{"formula": "PuIr6Si4", "sg": "P-6m2", "xc": "r2SCAN", "unscreened plasma frequency [eV]": 1.34, "root mean square (RMS) electron velocity on the Fermi surface [×10⁵ m/s]": 1.51, "ρλ [×10⁻¹⁶ Ω m²]": 45.3, "lowest Drude plasma frequency [eV]": 1.23, "highest plasma frequency ωp in any direction [eV]": 1.54, "resistivity × MFP along the best axis [×10⁻¹⁶ Ω m²]": 35.9}
{"formula": "Ga2(SeO3)3 (gallium selenite)", "sg": "P6_3/m", "xc": "r2SCAN", "DOS effective mass md* of the conduction band [m_0]": 0.62, "conduction band effective density of states Nc at 300 K [cm^-3]": 1.2e+19, "gap to the next-higher conduction band [eV]": 0.36, "mh* [m_0]": 12, "density-of-states mass md* for holes [m_0]": 23, "VB effective density of states at 300 K [cm^-3]": 2.8e+21}
{"formula": "Y2AgGa8", "sg": "P4/mmm", "xc": "r2SCAN", "C11 [GPa]": 127, "C12 [GPa]": 31.0, "C13 [GPa]": 56.0, "C33 [GPa]": 119, "C44 [GPa]": 33.1, "C66 [GPa]": 27.4}
{"formula": "Cu2O3 (copper(III) oxide)", "sg": "R-3c", "xc": "r2SCAN", "valence-band hole effective mass within the ab plane [m_0]": 1.6, "effective hole mass along the crystallographic c axis [m_0]": 2.9}
{"formula": "La2MgIn", "sg": "P4/mmm", "xc": "r2SCAN", "⟨q_Bader⟩(La) [e]": 0.96, "⟨q_Bader⟩(Mg) [e]": -0.32, "⟨q_Bader⟩(In) [e]": -1.61}
{"formula": "Sr2Ag4Zn3Al", "sg": "P-4m2", "xc": "r2SCAN", "B0 [GPa]": 60}
{"formula": "RbSbF6 (rubidium hexafluoroantimonate)", "sg": "R-3", "xc": "r2SCAN", "electron band mass [m_0]": 0.87}
{"formula": "AgGaS2 (silver gallium sulfide)", "sg": "Pmn2_1", "xc": "r2SCAN", "shortest Ga–S distance [Å]": 2.16, "shortest Ag–S distance [Å]": 2.51}
{"formula": "IrPtGe2", "sg": "P21/m", "xc": "r2SCAN", "heat of formation [eV/atom]": -0.5}
{"formula": "Pd8PtZn2", "sg": "C2/m", "xc": "r2SCAN", "unscreened plasma frequency [eV]": 3.51, "root mean square (RMS) electron velocity on the Fermi surface [×10⁵ m/s]": 2.54, "ρλ [×10⁻¹⁶ Ω m²]": 12.7, "lowest Drude plasma frequency [eV]": 3.08, "highest plasma frequency ωp in any direction [eV]": 3.84, "resistivity × MFP along the best axis [×10⁻¹⁶ Ω m²]": 11.3}
{"formula": "HfSiAs", "sg": "P4/nmm", "xc": "r2SCAN", "C11 [GPa]": 253, "C12 [GPa]": 70.7, "C13 [GPa]": 69.0, "C33 [GPa]": 258, "C44 [GPa]": 65.2, "C66 [GPa]": 133}
{"formula": "Ba6ZnRu2O12", "sg": "C2/m", "xc": "r2SCAN", "C11 [GPa]": 162, "C12 [GPa]": 47.2, "C13 [GPa]": 76.5, "C22 [GPa]": 168, "C23 [GPa]": 76.2, "C33 [GPa]": 182}
{"formula": "CuZn2WO6", "sg": "P2_1/c", "xc": "r2SCAN+U", "mean atoms-in-molecules (AIM) basin volume for Cu [Å³]": 9.8, "mean atoms-in-molecules (AIM) basin volume for Zn [Å³]": 9.2, "mean atoms-in-molecules (AIM) basin volume for W [Å³]": 8.4, "mean atoms-in-molecules (AIM) basin volume for O [Å³]": 11.5}
{"formula": "C14H12ClIN2O4", "sg": "P-1", "xc": "r2SCAN+rVV10", "electric field gradient (EFG) Vzz at iodine nuclei [×10²¹ V/m²]": 125, "iodine electric field gradient (EFG) asymmetry parameter": 0.09, "magnitude of e²qQ/h at the I site [MHz]": 2072, "highest I NQR frequency [MHz]": 621, "electric field gradient (EFG) Vzz at chlorine nuclei [×10²¹ V/m²]": 35.1, "chlorine electric field gradient (EFG) asymmetry parameter": 0.18}
{"formula": "SrMg2In2", "sg": "I4/mmm", "xc": "r2SCAN", "magnitude of e²qQ/h at the Mg site [MHz]": 2.13, "highest Mg NQR frequency [MHz]": 0.640, "electric field gradient (EFG) Vzz at indium nuclei [×10²¹ V/m²]": -2.28, "indium electric field gradient (EFG) asymmetry parameter": 0.00, "magnitude of e²qQ/h at the In site [MHz]": 42.5, "highest In NQR frequency [MHz]": 7.08}
{"formula": "BaGa4O7", "sg": "Pmn2_1", "xc": "r2SCAN + SOC", "r2SCAN band gap with spin-orbit coupling [eV]": 3.49}
{"formula": "Y3AgAu2", "sg": "P4/mmm", "xc": "r2SCAN", "shortest Y–Au distance [Å]": 3.08, "shortest Y–Ag distance [Å]": 3.14}
{"formula": "ErPdSn", "sg": "P-62m", "xc": "r2SCAN", "imaginary part of the dielectric constant due to interband transitions at 0.5 eV": 17, "imaginary part of the dielectric constant due to interband transitions at 0.75 eV": 8.3, "imaginary part of the dielectric constant due to interband transitions at 1 eV": 19, "imaginary part of the dielectric constant due to interband transitions at 1.25 eV": 33, "imaginary part of the dielectric constant due to interband transitions at 1.5 eV": 35, "imaginary part of the dielectric constant due to interband transitions at 2 eV": 16}
{"formula": "Nd3Co13B2", "sg": "P6/mmm", "xc": "r2SCAN", "mean atoms-in-molecules (AIM) basin volume for Nd [Å³]": 17.6, "mean atoms-in-molecules (AIM) basin volume for Co [Å³]": 13.0, "mean atoms-in-molecules (AIM) basin volume for B [Å³]": 8.5}
{"formula": "C4H2N2O2STl2", "sg": "P2_1/c", "xc": "HSE06", "theoretical lowest direct bandgap [eV]": 3.36, "theoretical Eg (with SOC) [eV]": 3.08, "theoretical SOC-corrected minimum direct gap [eV]": 3.22}
{"formula": "Ca2ZnAsP", "sg": "Cmc2_1", "xc": "r2SCAN", "⟨q_Bader⟩(Ca) [e]": 1.43, "⟨q_Bader⟩(Zn) [e]": 0.40, "⟨q_Bader⟩(As) [e]": -1.56, "⟨q_Bader⟩(P) [e]": -1.69}
{"formula": "Ti8Al4CN3", "sg": "P-3m1", "xc": "r2SCAN", "⟨q_Bader⟩(Ti) [e]": 1.39, "⟨q_Bader⟩(Al) [e]": -0.85, "⟨q_Bader⟩(C) [e]": -2.03, "⟨q_Bader⟩(N) [e]": -1.89}
{"formula": "Tl2NpF6", "sg": "P4_2/mnm", "xc": "r2SCAN+U", "average volume per atom [Å³/atom]": 23}
{"formula": "FrRa2Zn2F9", "sg": "R3m", "xc": "r2SCAN", "⟨q_Bader⟩(Fr) [e]": 0.94, "⟨q_Bader⟩(Ra) [e]": 1.77, "⟨q_Bader⟩(Zn) [e]": 1.49, "⟨q_Bader⟩(F) [e]": -0.83}